Calculations on a Cl atom (bonded to 3 Ir of the surface) of the adsorbed product of the step BCl3 → BCl2* + Cl* on clean Ir(111) (coverage = 0.98/nm2) with r²SCAN+rVV10 (remark: the product may have lower forms) yield a minimum adsorbate–substrate bond length d(Cl–Ir) of 2.48 angstrom, a longest Cl–Ir bond length to the surface of 2.49 angstrom and a height relative to the topmost heavy atom of the surface before adsorption of 1.9 angstrom.